First-principles data

Crystal, Symmetry, Theory, Result
ZnTeF6, No. 148, r²SCAN, electron effective mass in the ab plane 1.2 m₀; electron effective mass along c 0.82 m₀
RbFeBr3, P-1, r²SCAN+U+rVV10, electron mass 11° off the a-axis 16 m₀
Be2SnGeP4, I-4, r²SCAN, electron effective mass in the ab plane 0.31 m₀; electron effective mass along c 1.1 m₀
K2TlWBr8, No. 2, r²SCAN+U+rVV10, conduction-band effective mass at 9° from the c axis 1.7 m₀; me* at 26° from the (010) plane normal 4.8 m₀; conduction-band effective mass at 22° from [1−10] 27 m₀
Na3Sr2US6, No. 12, r²SCAN+rVV10, me* along b 5.3 m₀; effective electron mass in the a direction 9.6 m₀
RbLuTe2, P63/mmc, r²SCAN+rVV10, electron effective mass in the ab plane 0.41 m₀; electron effective mass along c 0.66 m₀
C20H14ClNO4, No. 2, r²SCAN+rVV10, electron mass 10° off the a-axis 9.6 m₀; me* at 10° from the (010) plane normal 22 m₀
K2PaSe3, C2/m, r²SCAN+rVV10, conduction-band effective mass at 5° from [101] 10 m₀; conduction-band effective mass at 8° from [10−1] 15 m₀; me* along b 24 m₀
K3V3O8, No. 164, r²SCAN+U, electron effective mass in the ab plane 49 m₀
Sr3Cr2MoO9, No. 164, r²SCAN+U, electron effective mass in the ab plane 1.9 m₀; electron effective mass along c 14 m₀
MgUF5, No. 15, r²SCAN+U, me* along b 0.54 m₀; electron effective mass along c 0.55 m₀; electron effective mass perpendicular to the bc plane 0.57 m₀
NaAcTc2O8, No. 82, r²SCAN, electron effective mass in the ab plane 1.8 m₀; electron effective mass along c 13 m₀
C11H14O2S, No. 4, r²SCAN+rVV10, me* along b 1.4 m₀; electron mass 9° off the a-axis 1.6 m₀; electron effective mass along a direction 9° from the reciprocal axis c* 4.0 m₀
wurtz-stannite AgCd2GaSe4, -, r²SCAN+rVV10, electron effective mass along c 0.10 m₀; me* along b 0.11 m₀; effective electron mass in the a direction 0.11 m₀
Mg3NpZr2N6, C2/m, r²SCAN, electron effective mass along c 0.31 m₀; me* along b 0.31 m₀; electron effective mass perpendicular to the bc plane 4.8 m₀
SrBiCoRuO6, No. 7, r²SCAN+U, me* along b 1.7 m₀; conduction-band effective mass at 6° from the c axis 2.8 m₀; electron eff. mass (6° off the (100) normal) 5.5 m₀